Rb$_2$TeF$_6$ (Fm-3m, No. 225) by HSE06 => calculated smallest valence-to-conduction band separation at the same k-point 5.43 eV
TbAlCH (R-3m, No. 166), (0001)-oriented surface by r2SCAN => surface energy 1.2 J/m2